Calculated properties

crystal; space group; functional; ε_2^inter(3 eV); ε_2^inter(5 eV)
orthorhombic Hg2Sr; Imma; DFT-r2SCAN; 7.2; 3.5